Simulation summary

## Hg₃Cd₃SSe₅ (Cm)
Stillinger-Weber (force field) results
remark: without LO-TO splitting
ω_max(Γ): 354 cm^-1

## PtSr₂Ge (R3m)
LDA results
remark: without LO-TO splitting
ω_max(Γ): 213 cm^-1